Simulation summary

tetragonal (P42/nmc) Hf0.5Zr0.5O2 with Ga on 3.12% of the cation sites and P on 3.12% of the cation sites, stress-free, one quasi-random Hf15Zr15GaPO64 cell
functional: LDA
remark: the same calculation in r2SCAN+rVV10 missed its lab check; linear only in small fields
mean static dielectric constant at fixed strain: 42.2
smallest principal static relative permittivity, strain-clamped: 24.9
median principal value of the static relative permittivity tensor, constant strain: 47.0
largest principal static relative permittivity ε^S: 54.6